First-principles data

Task: estimate the r2SCAN+rVV10 result for BCa2N5 (R-3m).
Answer: magnetic moment 0.00 μB/atom

Task: estimate the DFT (r2SCAN) result for CdMnNi2 (Fm-3m).
Answer: magnetic moment 1.27 μB/atom

Q: What does r2SCAN+rVV10 give for Bi2CdS4 (Fd-3m)?
A: The magnetic moment is 0.00 μB/atom.

Task: estimate the DFT (r2SCAN) result for AuPSr2 (Fm-3m).
Answer: magnetic moment 0.00 μB/atom

Task: estimate the DFT-PBE result for Heusler Au2InMn.
Answer: magnetic moment 1.01 μB/atom

Q: What does DFT-PBE give for CeScPSe (R3m)?
A: The magnetic moment is 0.00 μB/atom.

Q: What does r2SCAN+U give for MnScO3 (R3)?
A: The magnetic moment is 0.20 μB/atom.

Task: estimate the DFT (r2SCAN) result for AuScSi (P-62m).
Answer: magnetic moment 0.00 μB/atom

Q: What does r2SCAN+U give for Cr4CsO8 (I4/m)?
A: The magnetic moment is 0.69 μB/atom.

Q: What does DFT (r2SCAN) give for LiTlMgTe2 (P42/mmc)?
A: The magnetic moment is 0.00 μB/atom.

Task: estimate the DFT-PBE result for La2Mg (I4/mmm).
Answer: magnetic moment 0.15 μB/atom

Task: estimate the DFT-PBE result for CeOs2Si2 (I4/mmm).
Answer: magnetic moment 0.00 μB/atom